We ran r2SCAN+rVV10 on Ga2HgSe2 (P-3m1) and found that its mass density is 6.41 g cm⁻³ and its cohesive energy is 2.90 eV/atom.
When HgTaS2 (P-6m2) is calculated with DFT-HSE06, the mass density is 8.06 g cm⁻³ and the decomposition energy (negative if stable) is 27 meV per atom.
When B2Be2CaO6 (P-1) is calculated with DFT-r2SCAN, the mass density is 2.80 g cm⁻³, the decomposition energy (negative if stable) is 43 meV per atom and the cohesive energy is 6.46 eV/atom.
When AuK3Te2 (R-3c) is calculated with r2SCAN+rVV10, the mass density is 3.91 g cm⁻³, the decomposition energy (negative if stable) is -14 meV per atom and the cohesive energy is 2.91 eV/atom.
We ran r2SCAN+rVV10 on Sb2SiPO8Te(PO4) (P21/m) and found that its mass density is 4.57 g cm⁻³, its decomposition energy (negative if stable) is 64 meV per atom and its cohesive energy is 5.02 eV/atom.
We ran DFT-r2SCAN on B2 TiZn (Pm-3m) and found that its mass density is 6.18 g cm⁻³, its decomposition energy (negative if stable) is 33 meV per atom, its cohesive energy is 3.31 eV/atom and its DOS(E_F) is 0.23 per eV per atom.
We ran DFT-r2SCAN on Pd2Cu3Zn4In (Cmmm) and found that its mass density is 9.32 g cm⁻³, its cohesive energy is 3.06 eV/atom and its DOS(E_F) is 0.325 per eV per atom.
In the lab, PbTiO3 (P4mm) shows a density of 7.9 g/cm³ (single crystal). When tetragonal lead titanium oxide is calculated with r2SCAN+rVV10, the mass density is 7.96 g cm⁻³, the decomposition energy (negative if stable) is -40 meV per atom and the cohesive energy is 5.91 eV/atom.
We ran DFT-r2SCAN on PaRuSn (F-43m) and found that its mass density is 10.66 g cm⁻³, its decomposition energy (negative if stable) is 187 meV per atom, its cohesive energy is 5.70 eV/atom and its DOS(E_F) is 1.71 per eV per atom.
We ran DFT-r2SCAN on Ru2TeY2 (P63/mmc) and found that its mass density is 6.89 g cm⁻³, its decomposition energy (negative if stable) is 60 meV per atom, its cohesive energy is 5.39 eV/atom and its DOS(E_F) is 0.57 per eV per atom.
When Cs2Pb2O3 (I213) is calculated with DFT-r2SCAN, the mass density is 6.37 g cm⁻³, the decomposition energy (negative if stable) is -52 meV per atom and the cohesive energy is 3.61 eV/atom.
We ran r2SCAN+rVV10 on GaH2N (P-3m1) and found that its mass density is 3.37 g cm⁻³, its decomposition energy (negative if stable) is 46 meV per atom and its cohesive energy is 3.44 eV/atom.